{"compound": "BiAuO₃", "space_group": "Pbcm, No. 57", "system": "(110) surface plane", "method": "r2SCAN meta-GGA", "IP [eV]": 5.10}
{"compound": "ScSbO3", "space_group": "R-3", "system": "(0001) surface", "method": "r2SCAN meta-GGA", "IP [eV]": 5.59}
{"compound": "NbO(PO4)", "space_group": "P212121", "system": "(001) surface", "method": "r2SCAN meta-GGA", "IP [eV]": 8.80}
{"compound": "TaOI₃ (tantalum oxytriiodide)", "space_group": "P6₃/mcm, No. 193", "system": "(101̄0) surface plane", "method": "r²SCAN+rVV10", "IP [eV]": 6.53}